Simulation summary

rhombohedral Rb₃LuCl₆ (space group R3̄, #148) by r²SCAN -> orientationally averaged electronic relative permittivity εr,∞ 2.377, n_avg (long-wavelength limit, mean over directions) 1.542, birefringence (ne − no) 0.005